Computed values

With r²SCAN+SOC, we obtain for Al3Ir2Fe in P4/mmm a density of states within about 0.2 eV of the Fermi level of 0.328 states/eV per atom, a largest spin moment on one atom of 0.138 μB and a largest orbital moment on one atom, in size of 0.008 μB.

With WC, we obtain for TiNiCo4 in F-43m (remark: doubtful) a density of states within about 0.2 eV of the Fermi level of 1.552 states/eV per atom, a spin polarisation near the Fermi level of -71.93 % and a largest spin moment on one atom of 1.418 μB.

Calculations on Al2Cu3Y in P6/mmm with DFT (PBEsol) yield a density of states within about 0.2 eV of the Fermi level of 0.442 states/eV per atom, a shear modulus (Hill average) of 64.34 GPa, a Young's modulus (Hill average) of 162.0 GPa, an elastic constant C11 of 180.1 GPa, an elastic constant C12 of 70.44 GPa and an elastic constant C13 of 71.34 GPa.

With DFT-LDA, we obtain for Ti3Hf2N4 in P-3m1 a density of states within about 0.2 eV of the Fermi level of 0.530 states/eV per atom.